Computed values

Compound  System  Functional  Remark  E − E_Pca2_1 [meV per formula unit]
tetragonal (P42/nmc) HfO2 with Sc on 12.5% of the cation sites and Mo on 6.25% of the cation sites  stress-free, one quasi-random Hf26Sc4Mo2O64 cell  r²SCAN+rVV10  this method missed its lab check; the tetragonal cell is distorted, and is tetragonal only on average  26.9
tetragonal (P42/nmc) Hf0.75Zr0.25O2 with Si on 3.12% of the cation sites  stress-free, one quasi-random Hf23Zr8SiO64 cell  DFT-LDA  the same calculation in r2SCAN+rVV10 missed its lab check; the tetragonal cell is distorted, and is tetragonal only on average  10.7